Computed values

Experiment gives ZrTi2O6 (srilankite, Pbcn) a density of 4.77 g/cm³. We ran r2SCAN+U on ZrTi2O6 in Pnma and found that its density ρ is 4.92 g/cm³. When NdHfAl2 in P-3m1, #164 is calculated with DFT (r2SCAN), the formation enthalpy is -0.43 eV/atom.